Simulation summary

| compound | space group | method | result |
|---|---|---|---|
| boron monoselenide | R-3m | evGW0@PBEsol | calculated band gap 3.03 eV |
| Zr<sub>3</sub>PtNi<sub>2</sub>Zn<sub>3</sub> | P-62m | PET-OMat-S (machine-learned potential) | lowest optical phonon at the zone centre (negative if imaginary) 90.18 cm⁻¹ |